Calculated properties

H-passivated Si(110) (one H per top Si atom) in which 2.4 H/nm² have been swapped for Br, removal of one surface atom as SiBr(g), 1.25 nm^2 surface supercell by rev-vdW-DF2//r2SCAN+rVV10 (remark: not checked against measurements; an upper bound) → removal energy (at the easiest site found, with any ligands taken from the surface) 5.23 eV
hydroxylated monoclinic HfO$_2$($\bar{1}$11) with 2.3 terminal and 2.3 bridging OH per nm², after adsorption of 3.1 HCl per nm², removal of one surface atom as H2O(g), 1.31 nm^2 surface supercell by HSE06//r2SCAN+rVV10 (remark: not checked against measurements; a rebuilt layer, which a real surface needn't reach; an upper bound) → removal energy (at the easiest site found, with any ligands taken from the surface) 1.06 eV
Si0.5Ge0.5(100)-(2×1), with one H on each dimer atom, after replacing 6.5 H per nm² by F, removal of one surface atom as SiF4(g), 1.23 nm² cell by rev-vdW-DF2//r2SCAN+rVV10 (remark: not checked against measurements; a rebuilt layer, which a real surface needn't reach; an upper bound; one random arrangement of the alloy) → removal energy (at the easiest site found, with any ligands taken from the surface) 1.32 eV
H-passivated Ge(111) (one H per top Ge atom) in which 4.8 H/nm² have been swapped for I, removal of one surface atom as GeI4(g), 1.25 nm^2 surface supercell by RPBE//r2SCAN+rVV10 (remark: not checked against measurements; an upper bound) → removal energy (at the easiest site found, with any ligands taken from the surface) 2.66 eV